Computed values

Calculations on Hg4Na6Cs [P4/mmm] with r2SCAN yield a contrast of the reflectance between polarisations at 350 nm of 6 points.